DFT results

At the r²SCAN+D3(BJ)-ATM level, rhombohedral antimony (R-3m) (biaxially strained by -0.5% in the (11-20) plane) shows an E_strain of 0.374 meV atom⁻¹ and a mean in-plane stress σ∥ (positive = tensile) of -0.384 GPa.

According to DFT-r2SCAN, ScAl3N4 (Pm) (+1% biaxial strain in the (100) plane) has an E_strain of 2.304 meV atom⁻¹ and a mean in-plane stress σ∥ (positive = tensile) of 3.354 GPa.

At the AM05 level, MgBi2O6 (P42/mnm) (+3% uniaxial strain along [001], other dimensions held) shows an E_strain of 8.680 meV atom⁻¹ and a uniaxial stress (tension positive) of 7.500 GPa.

According to DFT (LDA), potassium orthovanadate (I-42m) (biaxially strained by -2% in the (001) plane) has an E_strain of 1.895 meV atom⁻¹ and a mean in-plane stress σ∥ (positive = tensile) of -0.856 GPa.

According to DFT (LDA), Al3BN4 (P-43m) (biaxially strained by -0.5% in the (110) plane) has an E_strain of 0.769 meV atom⁻¹ and a mean in-plane stress σ∥ (positive = tensile) of -2.754 GPa.

At the AM05 level, chalcopyrite cadmium tin arsenide (biaxially strained by +1.6% in the (110) plane) shows an E_strain of 4.304 meV atom⁻¹ and a mean in-plane stress σ∥ (positive = tensile) of 1.526 GPa.

According to DFT-HSE06, Co2GaSc3 (P4/mmm) (under uniaxial strain of -2.4% in the [001] direction) (remark: doubtful) has an E_strain of 4.482 meV atom⁻¹.

According to DFT-r2SCAN, NaAg4Cl5 (I4/mmm) (+0.75% uniaxial strain along [001]) has an E_strain of 0.162 meV atom⁻¹ and a uniaxial stress (tension positive) of 0.321 GPa.

According to DFT-PBEsol, silicon diselenide (I-42d) (+3.6% biaxial strain parallel to (001), zero out-of-plane strain) has an E_strain of 7.408 meV atom⁻¹ and a mean in-plane stress σ∥ (positive = tensile) of 1.283 GPa.

According to DFT-PBEsol, β-zinc molybdate (under uniaxial strain of +3% in the [001] direction) has an E_strain of 5.549 meV atom⁻¹ and a uniaxial stress (tension positive) of 5.515 GPa.

At the MACE-MPA-0 (machine-learned potential) level, AlNbO4 (I41md) (+1.5% shear strain between [001] and [100]) shows an E_strain of 0.783 meV atom⁻¹ and a shearing stress of 1.561 GPa.

At the DFT-PBEsol level, AgScSe2 (R3m) (under uniaxial strain of -1.5% in the [0001] direction) shows an E_strain of 1.581 meV atom⁻¹ and a uniaxial stress (tension positive) of -1.467 GPa.

According to PET-OMat-S (machine-learned potential), rhombohedral potassium niobate (R3m) (biaxially strained by +1% in the (10-10) plane) has an E_strain of 0.255 meV atom⁻¹ and a mean in-plane stress σ∥ (positive = tensile) of 0.801 GPa.

According to DFT-r2SCAN, chalcopyrite zinc tin arsenide (biaxially strained by -1% in the (001) plane) has an E_strain of 1.566 meV atom⁻¹ and a mean in-plane stress σ∥ (positive = tensile) of -0.996 GPa.

At the DFT-r2SCAN level, As2Ca2Sr (P-3m1) (+2.4% biaxial strain parallel to (0001), zero out-of-plane strain) shows an E_strain of 11.08 meV atom⁻¹ and a mean in-plane stress σ∥ (positive = tensile) of 2.300 GPa.

According to DFT (LDA), Ge3Hg4SiTe4 (P3m1) (biaxially strained by -1.5% in the (0001) plane) (remark: doubtful) has an E_strain of 2.491 meV atom⁻¹.

At the DFT-r2SCAN level, CdHgS4Zn2 (P-42m) (shear strain of +1.8% between the [110] and [001] directions) shows an E_strain of 0.735 meV atom⁻¹ and a shearing stress of 0.583 GPa.

At the r²SCAN+D3(BJ)-ATM level, strontium carbonate (R3m) (under uniaxial strain of +2% in the [1-100] direction) shows an E_strain of 1.960 meV atom⁻¹ and a uniaxial stress (tension positive) of 2.481 GPa.

At the PET-OMAD-S (machine-learned potential) level, ScSrTe4Y (P2/m) (+2.4% biaxial strain parallel to (001), zero out-of-plane strain) shows an E_strain of 9.648 meV atom⁻¹ and a mean in-plane stress σ∥ (positive = tensile) of 1.775 GPa.

According to PET-OMat-S (machine-learned potential), Ag3Te4V (P-43m) (biaxially strained by -2% in the (110) plane) has an E_strain of 2.657 meV atom⁻¹ and a mean in-plane stress σ∥ (positive = tensile) of -0.512 GPa.

According to DFT-PBEsol, AlAs2Ga3Sb2 (Pmm2) (biaxially strained by +0.8% in the (100) plane) has an E_strain of 1.190 meV atom⁻¹ and a mean in-plane stress σ∥ (positive = tensile) of 0.819 GPa.

According to PET-OMat-S (machine-learned potential), Ca4IrLa4Ru (I4/mmm) (+1% biaxial strain parallel to (001), zero out-of-plane strain) has an E_strain of 2.261 meV atom⁻¹ and a mean in-plane stress σ∥ (positive = tensile) of 0.975 GPa.

According to PET-OMAD-S (machine-learned potential), WAlO4 (Cmmm) (+1% biaxial strain in the (001) plane) has an E_strain of 3.079 meV atom⁻¹ and a mean in-plane stress σ∥ (positive = tensile) of 4.840 GPa.

According to DFT-PBEsol, wurtzite zinc sulfide (P6_3mc) (+2% biaxial strain parallel to (10-10), zero out-of-plane strain) has an E_strain of 6.950 meV atom⁻¹ and a mean in-plane stress σ∥ (positive = tensile) of 3.412 GPa.

At the HSEsol level, Cu2SeSnTe3Zn (Cm) (biaxially strained by +3% in the (001) plane) shows an E_strain of 9.959 meV atom⁻¹ and a mean in-plane stress σ∥ (positive = tensile) of 1.948 GPa.

According to DFT-PBEsol, half-Heusler lithium zinc phosphide (biaxially strained by -3% in the (111) plane) has an E_strain of 17.04 meV atom⁻¹ and a mean in-plane stress σ∥ (positive = tensile) of -5.894 GPa.

At the DFT-PBEsol level, zinc-blende indium antimonide (under uniaxial strain of +2% in the [110] direction, other dimensions fixed) shows an E_strain of 3.060 meV atom⁻¹ and a uniaxial stress (tension positive) of 1.413 GPa.

At the DFT-r2SCAN level, CaIr2Zr (P4/mmm) (biaxially strained by -1.5% in the (001) plane) shows an E_strain of 7.013 meV atom⁻¹ and a mean in-plane stress σ∥ (positive = tensile) of -3.874 GPa.

According to GFN1-xTB (tight binding), 6H-silicon carbide (biaxially strained by +1% in the (10-10) plane) has an E_strain of 3.145 meV atom⁻¹ and a mean in-plane stress σ∥ (positive = tensile) of 4.412 GPa.

According to MEAM (force field), B19 TiPt (Pmma) (+2.25% shear strain between [100] and [010]) has an E_strain of 2.084 meV atom⁻¹ and a shearing stress of 1.873 GPa.

According to mBEEF, hexagonal lanthanum oxide (under uniaxial strain of +0.75% in the [1-100] direction) has an E_strain of 0.085 meV atom⁻¹ and a uniaxial stress (tension positive) of 0.305 GPa.

According to DFT (LDA), ZrS3 (P21/m) (-2.4% biaxial strain in the (001) plane) has an E_strain of 11.72 meV atom⁻¹ and a mean in-plane stress σ∥ (positive = tensile) of -4.186 GPa.